Calculations on Ga2Al4O9 (space group P-3c1) with r2SCAN yield a volume of 8.9 Å³/atom.
Calculations on Cd1 O2 (space group #64) with r2SCAN yield a volume of 12.2 Å³/atom.
Calculations on Ga1 N1 O1 Zn1 (space group #156) with HSE06 yield a volume of 11.6 Å³/atom.
With r2SCAN+U, we obtain for Ag2 Fe1 Mn1 Ni4 O24 P6 Pd2 (space group #5) a volume of 11.2 Å³/atom.